Calculations on the reaction Rh(CH3C(O)CHC(CH2)O)(CO)2* → Rh(CO)2* + CH3C(O)CHC(CH2)O* on Rh(111) with harmonic transition-state theory on rev-vdW-DF2 (remark: this method missed its lab check on barriers; a ligand is bound by another atom than usual; DFT didn't follow the whole path) yield a log10 of the reverse rate constant in s⁻¹ at 300 °C, per site at unit coverages of 8.1.